Computed values

VMnB<sub>4</sub> (space group P6/mmm) | r2SCAN + spin-orbit coupling | total spin magnetisation (μ₀M_spin): 0.56 T
Zr2MnAg (space group P4/mmm) | r2SCAN + spin-orbit coupling | total spin magnetisation (μ₀M_spin): 0.30 T
NiV5S8 (space group F-43m) | r2SCAN + spin-orbit coupling | total spin magnetisation (μ₀M_spin): 0.43 T
Heusler Pd<sub>2</sub>MnIn | r2SCAN + spin-orbit coupling | total spin magnetisation (μ₀M_spin): 0.81 T